DFT results

Task: estimate the DFT-PBEsol result for the band of the rock of CH3 bonded to N (the 2nd highest in wavenumber of 3 such; 3 modes per cell) at the reacting site after the step Mg-O-H* + Hf(NMe2)4 → Mg-O-Hf(NMe2)3* + HNMe2 (earlier: MgCp2 binds at O-H and loses Cp as CpH, then H2O replaces the grafted group's Cp with OH, releasing CpH) on α-cristobalite SiO2(101) slab bearing 4.9 single silanols (≡Si-OH) per square nanometer of surface (1.6 nm² cell) (remark: not checked against measurements; the product may have lower forms; rough, from few k-points).
Answer: IIR per cell (in-plane, x + y) 8.0 km/mol

Task: estimate the r2SCAN+rVV10 result for the band of the Mo-O stretch of O bonded to two Hf and Mo (mixed with the symmetric Hf-O stretch of O bonded to two Hf and Mo; one mode per cell) at the reacting site before the step O-MoF5* + H2O → O-MoF4(OH)* + HF (earlier: MoF6 binds at O-H and loses F as HF) on hydroxylated monoclinic HfO2(-111), with 2.3 terminal OH and 2.3 bridging OH per nm² (1.3 nm² cell) (remark: not checked against measurements; other bonds also changed, which the equation doesn't show).
Answer: infrared intensity per cell for polarization perpendicular to the surface 88 km/mol

Task: estimate the rev-vdW-DF2 result for the band of the antisymmetric C-H stretch of CH3 bonded to O (2 modes per cell) at the reacting site before the step OMe* → O* + CH3* (earlier: OMe is adsorbed alone) on bare ruthenium (0001) substrate (1.0 nm² cell) (remark: not checked against measurements).
Answer: infrared intensity per cell for polarization perpendicular to the surface 0.0 km/mol

Q: What does rev-vdW-DF2 give for the band of the Mo-O stretch of O bonded to Mo and Zr (the higher in wavenumber of 2 such; one mode per cell) at the reacting site after the step MoO2Cl2 → MoO2Cl* + Cl* on bare m-ZrO2(-111) (1.3 nm² cell) (remark: not checked against measurements; the product may have lower forms)?
A: The infrared intensity per cell for polarization perpendicular to the surface is 9.0 km/mol.

Q: What does rev-vdW-DF2 give for the band of the C-H stretch of CH3 bonded to N (the highest in wavenumber of 3 such; 3 modes per cell) at the reacting site after the step Hf(NMe2)4 → Hf(NMe2)3* + NMe2* on bare Ge(100), with buckled dimers (p(2×2)) (1.3 nm² cell) (remark: not checked against measurements; the product may have lower forms)?
A: The infrared intensity per cell for polarization perpendicular to the surface is 65 km/mol.

Task: estimate the rev-vdW-DF2 result for the band of the less bonded N-H stretch of hydrogen-bonded NH2 bonded to Hf and Si (one mode per cell) at the reacting site before the step N-HfCl3* + NH3 → N-HfCl2(NH2)* + HCl (earlier: HfCl4 binds at N-H and loses Cl as HCl) on β-Si3N4(0001) with 6.0 NH2 and 6.0 NH per nm² (1.5 nm² cell) (remark: not checked against measurements).
Answer: infrared intensity per cell for polarization perpendicular to the surface 0.3 km/mol

Task: estimate the rev-vdW-DF2 result for the band of the scissor of AsH2 bonded to Ge (one mode per cell) at the reacting site after the step AsH3(g) → AsH2* + H* (at the two atoms of one dimer (bare Ge and bare Ge)) on clean Si(001)-2×1, with its top two layers of Ge (2.4 nm² cell) (remark: not checked against measurements; the product may have lower forms).
Answer: infrared intensity per cell for polarization perpendicular to the surface 0.1 km/mol

Task: estimate the DFT-PBEsol result for the band of the antisymmetric Zn-O stretch of O bonded to Al and two Zn (one mode per cell) at the reacting site after the step O-AlCl2* + H2O → O-AlCl(OH)* + HCl (earlier: AlCl3 monomer binds at O-H and loses Cl as HCl) on amorphous InGaZnO4 with 6.9 OH per nm² (1.2 nm² cell) (remark: not checked against measurements; one small patch, and a learned potential made the glass; the product may have lower forms).
Answer: infrared intensity per cell for polarization perpendicular to the surface 1.2 km/mol

Q: What does rev-vdW-DF2 give for the band of the Hf-O stretch of O bonded to Ga and Hf (mixed with the Ga-O stretch of O bonded to Ga and Hf; one mode per cell) at the reacting site after the step HfCl4 → HfCl3* + Cl* on bare β-Ga2O3(010) (1.4 nm² cell) (remark: not checked against measurements; other bonds also changed, which the equation doesn't show; the product may have lower forms)?
A: The infrared intensity per cell for polarization perpendicular to the surface is 70 km/mol.

Task: estimate the r2SCAN+rVV10 result for the band of the umbrella of CH3 bonded to Si (3 modes per cell) at the reacting site before the step SiMe3* → SiMe2* + Me* (earlier: SiMe3(NMe2) dissociates at its bond to NMe2) on bare Al(111) (1.1 nm² cell) (remark: not checked against measurements).
Answer: infrared intensity per cell for polarization perpendicular to the surface 5.6 km/mol

Task: estimate the DFT-PBEsol result for the band of the rock of SiH2 bonded to C and Si (mixed with the motion of the slab's own bonds; Si-Si stretch of SiH2 bonded to C and Si; one mode per cell) at the reacting site after the step SiH3CH3(g) → SiH2CH3* + H* (at the two atoms of one dimer (bare Si and bare Si)) on clean (001) surface of Si0.5Ge0.5, 2×1-reconstructed (2.5 nm² cell) (remark: not checked against measurements; the product may have lower forms).
Answer: infrared intensity per cell for polarization perpendicular to the surface 0.1 km/mol

Q: What does r2SCAN+rVV10 give for the band of the symmetric W-O stretch of O bonded to Mo and two W (mixed with the Mo-O stretch of O bonded to Mo and two W; one mode per cell) at the reacting site after the step MoO2Cl2 → MoO2Cl* + Cl* on bare tungsten (110) substrate (1.1 nm² cell) (remark: not checked against measurements; the product may have lower forms)?
A: The infrared intensity per cell for polarization perpendicular to the surface is 1.3 km/mol.